{"formula": "ordered Ge₁.₅Si₁.₅N₄", "sg": "Pm", "case": "+1.5% biaxial strain in the (001) plane, other dimensions held", "xc": "MACE-MPA-0 (machine-learned potential)", "energy relative to the unstrained cell [meV/atom]": 7.346, "mean in-plane stress, positive in tension [GPa]": 6.536}
{"formula": "MgP₂ZrS₆", "case": "two-dimensional (2D) nanosheet, on the lattice of MgP2TiS6", "xc": "PBE", "remark": "doubtful: the cells may be in different spin or electronic states, so their differences needn't come from the stated change", "work function [eV]": 4.14}